Computed values

We ran HSE06 + SOC on the junction between Hg₀.₆₈₇₅Mg₀.₃₁₂₅Se₀.₆₂₅Te₀.₃₇₅ and CdTe₀.₃₁₂₅Se₀.₆₈₇₅ on Zn₀.₅₆₂₅Mg₀.₄₃₇₅Te(001) and found that its conduction-band edge of CdTe0.3125Se0.6875 above that of Hg0.6875Mg0.3125Se0.625Te0.375 is 0.445 eV, its valence-band edge of Hg0.6875Mg0.3125Se0.625Te0.375 above that of CdTe0.3125Se0.6875 is 0.175 eV, its calculated energy gap of Hg₀.₆₈₇₅Mg₀.₃₁₂₅Se₀.₆₂₅Te₀.₃₇₅ is 0.524 eV and its calculated energy gap of CdTe0.3125Se0.6875 is 1.143 eV.
When ZrB₂/BAs(001) is calculated with r2SCAN with HSE06 band edges (remark: this method failed a lab check: a barrier's change between two contacts on one III–V crystal; this method failed a lab check: a barrier's change between two nitrides or other such compounds on Si or Ge), the n-type SBH is 0.85 eV and the p-type SBH is 0.91 eV.
When hexagonal ZnO(101̄0)/SiO₂(110) (I4̄2d) is calculated with r2SCAN+rVV10, the shortest distance across the interface is 1.64 Å.
When Nb/Ge(110) is calculated with DFT (r2SCAN), the γ_int is 0.39 J m-2.
When Al/AlGaN₂(101̄0) is calculated with r2SCAN with HSE06 band edges (remark: this method failed its lab check), the n-type SBH is 0.85 eV and the p-type SBH is 3.33 eV.
When hexagonal BeO(112̄0) covered by trigonal SrMg₂Sb₂(101̄1) is calculated with r2SCAN+rVV10 with HSE06 band edges, the valence-band edge of SrMg₂Sb₂ above that of BeO is 5.22 eV and the conduction-band edge of SrMg₂Sb₂ above that of BeO is -3.08 eV.
When cubic HfO₂(111)/1L HfS₂ is calculated with r2SCAN+rVV10 (remark: it rests on a soft mode; an idealized interface; this method failed its lab check), the inverse interfacial capacitance density in the static limit is 5.1 m²/F and the interface contribution to EOT (relaxed ions) is 1.8 Å.
We ran r2SCAN+rVV10 on the MnGeTe₃ homobilayer and found that its normal stiffness K_n is 46.4 GPa/nm, its interlayer sliding stiffness is 9.3 GPa/nm and its spacing between the closest atomic planes of the two layers is 3.288 Å.